Calculated properties

According to PBEsol+SOC, a free-standing 2D crystal of TiReS4 (titanium rhenium sulfide) (biaxially strained in plane by +0.75%) has an E_vac − EF of 5.84 eV.
At the DFT-PBEsol level, a free-standing 2D crystal of NbHfSeSTe2 (uniaxial strain εyy = +2.4%, y in-plane and ⊥ shortest lattice vector) shows an E_vac − EF of 4.77 eV.
According to DFT-PBEsol, a free-standing 2D crystal of NiO (nickel oxide) has an E_vac − EF of 4.92 eV.
According to RPBE, a free-standing 2D crystal of Re2S2SeTe (remark: doubtful) has an E_vac − EF of 3.64 eV.
According to DFT-r2SCAN, a free-standing 2D crystal of MoTe2 (molybdenum telluride) has an E_vac − EF of 4.69 eV.
According to DFT (LDA), a free-standing 2D crystal of NbWSTe3 (remark: doubtful) has an E_vac − EF of 5.06 eV.
At the WC level, a free-standing 2D crystal of VSnSe4 (vanadium tin selenide) (uniaxial strain of +2% in the sheet plane, transverse to the shortest primitive vector, no Poisson relaxation) shows an E_vac − EF of 5.70 eV.
According to DFT-PBEsol, a free-standing 2D crystal of TaHf3S6Se2 (biaxially strained in plane by +1.5%) has an E_vac − EF of 5.25 eV.
According to DFT-PBE, a free-standing 2D crystal of GeSb2Se4 (remark: doubtful) has an E_vac − EF of 5.64 eV.
According to DFT-PBEsol, a free-standing 2D crystal of Ga2SeTe2 has an E_vac − EF of 5.08 eV.
At the RPBE level, a free-standing 2D crystal of HfSnSe4 (hafnium tin selenide) (fixed HfSnS4 cell) shows an E_vac − EF of 5.64 eV.
At the DFT-PBEsol level, a free-standing 2D crystal of C shows an E_vac − EF of 4.31 eV.
According to DFT-PBEsol, a free-standing 2D crystal of FeNiPBr (uniaxial strain εyy = -1.6%, y in-plane and ⊥ shortest lattice vector) (remark: doubtful) has an E_vac − EF of 4.79 eV.
At the DFT-PBEsol level, a sheet of HfVSe2Te2 (-1% uniaxial strain along a shortest lattice vector) (remark: doubtful) shows an E_vac − EF of 5.18 eV.
According to WC, a free-standing 2D crystal of WHfS2Se2 (fixed HfZrS2Se2 cell) has an E_vac − EF of 5.22 eV.
At the DFT-PBE level, a free-standing 2D crystal of TiNbS4 (titanium niobium sulfide) shows an E_vac − EF of 6.10 eV.